| compound | space group | theory | shear modulus (VRH average) [GPa] | Young's modulus E in the Hill approximation [GPa] | elastic stiffness constant C11 [GPa] | elastic stiffness constant C12 [GPa] | elastic stiffness constant C13 [GPa] | elastic stiffness constant C33 [GPa] |
|---|---|---|---|---|---|---|---|---|
| Mg3Ga2O6 | R3m | SevenNet-l3i5 (machine-learned potential) | 46.42 | 125.4 | 206.2 | 133.8 | 86.83 | 231.4 |